First-principles data

According to DFT (LDA), Co3Fe2NiP4 [Pmm2] has a net spin moment of 0.21 μB per atom.
At the DFT-PBEsol level, CoGeTi [P-62m] shows a net spin moment of 0.05 μB per atom.
According to DFT-PBE, a (100) slab of CuMgO2 [Pmn21] (d_slab = 5.0 Å) has a net spin moment of 0.25 μB per atom.
According to WC, the (110) surface of Fe2CoNi [P4/mmm] (8.1 Å film) has a net spin moment of 1.99 μB per atom.